At the HSE06 on r²SCAN geometries level, an O atom (bonded to 2 In and 1 Ga; 3.15 Å from the defect) at an O vacancy (charge +2; the missing O was bonded to 1 In and 2 Ga; nearest metals Ga at 2.0 Å, In at 2.6 Å, Zn at 2.8 Å, Ga at 2.8 Å and Ga at 3.2 Å) in amorphous InGaZnO4 with a low mass density of 5.24 g cm⁻³ (remark: such values missed their lab check; a learned potential made the glass; includes a lasting rearrangement of the glass) shows a ¹⁷O QCC (C_Q) of 4.58 MHz.

At the HSE06 level, P on Si's site next to P on Si's site in HfSiO4 (space group I41/amd) (in its lowest form at each charge) (remark: the pair may not be bound; not checked against measurements) shows a lowest principal value of the elastic dipole tensor for q = -2, E_F = E_VBM (positive = expansive) of 5.0 eV, an intermediate principal value of the elastic dipole tensor (positive = expansive) for charge state -2, Fermi level at the VBM of 16.8 eV and a maximum principal elastic dipole, charge -2, E_F − E_VBM = 0 (positive for expansion) of 18.4 eV.

According to rev-vdW-DF2, the reaction TaH2(NH3)Cp2* → TaH2Cp2* + NH3* on N-terminated ε-TaN(10-11) has a length of the breaking Ta-N bond in the transition state of 3.80 angstrom, a rigid-slab imaginary frequency at the first-order saddle point, given as a positive number of 65 cm⁻¹, a Bader charge on the adsorbate in the transition state (net) of -0.77 e and a zero-point energy correction to the forward activation energy of -0.11 eV.

At the r²SCAN+rVV10 level, the band of the O-H stretch of OH bonded to two Zr (one mode per cell) at the reacting site after the step O-H* + MoO2Cl2 → O-MoO2Cl* + HCl on hydroxylated monoclinic ZrO2(001), with 7.5 bridging OH per nm² (1.1 nm² cell) (remark: such values missed their lab check in r2SCAN+rVV10; the product may have lower forms) shows a harmonic frequency of 3827 cm⁻¹, an anharmonic wavenumber ν̃_anh (Morse approximation) of 3640 cm⁻¹ and a harmonic frequency ω of the deuterated analog (D for H) of 2787 cm⁻¹.